α-cristobalite SiO2(101) surface with 4.9 single silanol groups per nm², band of the Si-O stretch of OH bonded to Si (mixed with the bend of OH bonded to Si; motion of the slab's own bonds; the lower in wavenumber of 2 such; one mode per cell) at the reacting site after the step O-H* + Hf(MeCp)2Me(OMe) → O-Hf(MeCp)Me(OMe)* + MeCpH, cell area 1.6 nm² by rev-vdW-DF2 (remark: such values missed their lab check in r2SCAN+rVV10; the product may have lower forms) → harmonic wavenumber 878 cm^-1